ωB97M-V/SMD//B3LYP-D4 with no outer waters gives aqueous [NbO(H2PO4)(OH)2(H2O)2] (distorted octahedral, singlet, ligand bound by 1 phosphoryl O, protonated at phosphoryl O ×2; ligand, in any protonation state: phosphate) a Wiberg bond order from Nb to the ligand's phosphoryl O of 0.48, a niobium–oxo Wiberg bond order (WBO) of 1.86, a min. Nb–O(hydroxo) Wiberg bond order (WBO) of 0.80, a largest Nb–O(hydroxo) Wiberg bond index of 0.91, a lowest Wiberg index between niobium and an aqua ligand of 0.17 and a WBI_max(Nb–OH₂) of 0.30. RPBE//rev-vdW-DF2 predicts that iodine transfer from adsorbed Al(CH$_{3}$CH(CH$_{2}$)CH$_{3}$)I to the Al/Sc-terminated Al$_{3}$Sc(111) surface leaving adsorbed Al(CH$_{3}$CH(CH$_{2}$)CH$_{3}$) has an activation energy from the adsorbed reactant of 0.10 eV. r²SCAN predicts that C (Fd-3m) (in shear on (110) along [001], other stresses relaxed) has an energy increase ΔE relative to the unsheared crystal at 19.2% shear strain of 346.3 meV per atom and an energy increase ΔE relative to the unsheared crystal at 20.1% shear strain of 371.7 meV per atom. DFT-LDA predicts that monoclinic (P21/c) ZrO2 with La on 6.25% of the cation sites and Mo on 3.12% of the cation sites (stress-free, one quasi-random Zr29La2MoO64 cell) has a mean static dielectric constant at fixed strain of 21.0, a minimum principal value of the static relative permittivity tensor at fixed strain of 16.8, an intermediate principal low-frequency dielectric constant at constant strain, ionic plus electronic of 21.9 and an ε$_{max}$^S (static, largest principal value) of 24.1. vdW-DF2 predicts that chlorotrimethylsilane on the clean Ta(110) surface (coverage 0.81 per nm², reacted: split into SiC3H9 (on Ta) and Cl (on Ta), 1 Si-Cl bond opened) (remark: the same calculation in r2SCAN+rVV10 missed its lab check; other products may be lower) has a reactive adsorption energy E$_{ads}$ vs. gas-phase adsorbate (more negative = stronger binding) of -1.59 eV. binary-encounter-Bethe (BEB) theory on Hartree-Fock orbitals with an ωB97M-V threshold predicts that gaseous BCl(OiPr) (name: chloro(isopropoxo)boron) (remark: not checked against measurements) has a total electron-impact ionization cross section at 8 eV of 0.00149 Å², a total electron-impact ionization cross section at 10 eV of 0.240 Å², a total electron-impact ionization cross section at 12 eV of 0.461 Å², a total electron-impact ionization cross section at 15 eV of 1.35 Å², a total electron-impact ionization cross section at 20 eV of 4.20 Å² and a total electron-impact ionization cross section at 30 eV of 8.69 Å². DFT-LDA gives tetragonal (P42/nmc) Hf$_{0.5}$Zr$_{0.5}$O$_{2}$ doped with Ge on 3.12% of the cation sites, plus uncompensated vacancies on 3.12% of the O sites (fully relaxed, single Zr$_{16}$Hf$_{15}$GeO$_{62}$ SQS) (remark: not checked against measurements) a calculated band gap (counting any defect levels) of 1.34 eV. CCSD(T)//ωB97X-D3(BJ) predicts that the gas-phase ligand-exchange reaction IrF$_{6}$ + SiH$_{2}$Cl$_{2}$ → IrHF$_{5}$ + SiHCl$_{2}$F (remark: not checked against measurements; strong spin-orbit coupling is left out) has a ΔH$_{r}$(T = 298 K) of -166.3 kJ/mol.